Simulation summary

We ran optB88-vdW on CN in Pnnm ((010) in-plane biaxial strain of -4.5%) and found that its E_strain is 82.54 meV/atom and its half-trace of the in-plane stress tensor (compression negative) is -48.11 GPa. We ran PBEsol on ScInSe2 in P63/mmc (-1% biaxial strain in the (0001) plane) and found that its E_strain is 1.370 meV/atom and its half-trace of the in-plane stress tensor (compression negative) is -0.926 GPa. When orthorhombic perovskite potassium niobate ((010) in-plane biaxial strain of -0.8%) is calculated with MS-B86bl, the E_strain is 1.747 meV/atom and the half-trace of the in-plane stress tensor (compression negative) is -2.284 GPa. When BaAg2GeSSe3 in P1 (-1% uniaxial deformation along [100]) is calculated with PET-OMat-S (machine-learned potential), the E_strain is 0.305 meV/atom and the uniaxial normal stress (compression negative) is -0.365 GPa. We ran rVV10 on MgMoSe4 in C2/c ((010) in-plane biaxial strain of +3%) and found that its E_strain is 9.561 meV/atom and its half-trace of the in-plane stress tensor (compression negative) is 1.987 GPa. We ran PBEsol on Ba3SrC8 in C2 (applied [100]–[010] shear of +1.8%) and found that its E_strain is 0.584 meV/atom and its τ is 0.482 GPa. We ran r2SCAN on In2TeS in Pmn2_1 (-1% uniaxial deformation along [001]) and found that its E_strain is 0.659 meV/atom and its uniaxial normal stress (compression negative) is -0.683 GPa. We ran r2SCAN on NaH3N3C3O3Cl in R3m ((0001) in-plane biaxial strain of -0.75%) and found that its E_strain is 0.306 meV/atom and its half-trace of the in-plane stress tensor (compression negative) is -0.480 GPa. We ran PET-OMAD-S (machine-learned potential) on gamma-Ge3N4 in Fd-3m (+2% uniaxial strain along [001], other dimensions held) and found that its E_strain is 4.386 meV/atom and its uniaxial normal stress (compression negative) is 6.971 GPa. We ran mBEEF on K2Li2SeTe in P4mm (+1.2% uniaxial deformation along [110]) and found that its E_strain is 0.384 meV/atom and its uniaxial normal stress (compression negative) is 0.518 GPa. We ran LDA on Nb in Fddd (+1.5% biaxial strain in the (010) plane) (remark: doubtful) and found that its E_strain is 3.969 meV/atom. We ran PBEsol on gamma-Si3N4 in Fd-3m (+4.5% uniaxial strain along [111]) and found that its E_strain is 35.93 meV/atom and its uniaxial normal stress (compression negative) is 30.23 GPa. When CsKIn2Pb2 in P4mm (applied [100]–[001] shear of +2.25%) is calculated with r2SCAN, the E_strain is 0.311 meV/atom and the τ is 0.114 GPa. We ran PBEsol on Mg2ZnN2 in I4/mmm (-2% uniaxial deformation along [100]) and found that its E_strain is 3.820 meV/atom and its uniaxial normal stress (compression negative) is -5.124 GPa. When zirconium germanate (ZrGeO4) in Cmmm ((010) in-plane biaxial strain of +0.8%) is calculated with PBEsol, the E_strain is 2.671 meV/atom and the half-trace of the in-plane stress tensor (compression negative) is 5.059 GPa. We ran WC on zinc metavanadate (ZnV2O6) in Amm2 (under biaxial strain of +2% in the (001) plane, other dimensions fixed) and found that its E_strain is 7.869 meV/atom and its half-trace of the in-plane stress tensor (compression negative) is 4.076 GPa.